Computed values

Ti$_2$BiLiO$_6$ (#123); HSE06; calculated minimum direct energy gap 3.821 eV
Sb4SeTe5 (P1), +0.5% biaxial strain in the (010) plane; HSE06; calculated minimum direct energy gap 0.386 eV